monoclinic AuAgCa4O6 (C2/m, monoclinic), 2/2 SL by r²SCAN => average nearest-neighbor distance around Ag (CN = 4) 2.254 Å, average nearest-neighbor distance around Au (CN = 4) 2.207 Å
orthorhombic AgCuY2Sr2SeSTe4 (Amm2, orthorhombic), 1/1 SL by r²SCAN => average nearest-neighbor distance around Ag (CN = 4) 2.677 Å
monoclinic AgCuO3 (C2, monoclinic), 1/1 SL by r²SCAN => average nearest-neighbor distance around Ag (CN = 4) 2.020 Å, average nearest-neighbor distance around Cu (CN = 4) 1.853 Å
monoclinic In2Cd2AgNaS6 (Pm, monoclinic), 1/1 SL by HSE06 => average nearest-neighbor distance around Ag (CN = 4) 2.591 Å, average nearest-neighbor distance around Na (CN = 4) 2.703 Å